DFT results

Task: estimate the r2SCAN+rVV10 result for Er-doped tetragonal (P42/nmc) HfO2 with Er on 18.8% of cation sites and compensating vacancies on 4.69% of O sites (cell and ions relaxed to zero stress, single Hf26Er6O61 SQS cell) (remark: the tetragonal cell is distorted, and is tetragonal only on average; nearer to cubic than to tetragonal).
Answer: Bader charge of Er (average) 2.23 e, Bader charge of Hf (average) 2.73 e and Bader charge of O (average) -1.38 e

Q: What does r2SCAN+rVV10 give for tetragonal (P42/nmc) ZrO2 with Er on 6.25% of the cation sites and compensating vacancies on 1.56% of the O sites (clamped to the polar phase's (111) plane at -2% biaxial strain, in its own lowest orientation, one quasi-random Zr30Er2O63 cell)?
A: The Bader charge of Er (average) is 2.23 e, the Bader charge of Zr (average) is 2.69 e and the Bader charge of O (average) is -1.35 e.

Task: estimate the r2SCAN+rVV10 result for Er-doped monoclinic HfO2 (P21/c) with Er on 6.25% of cation sites and charge-compensating vacancies on 1.56% of O sites (film constrained in plane to the (001) net of the polar phase, biaxially strained by -2%, own lowest-energy orientation, alloy modeled by one Hf30Er2O63 SQS).
Answer: Bader charge of Er (average) 2.19 e, Bader charge of Hf (average) 2.71 e and Bader charge of O (average) -1.36 e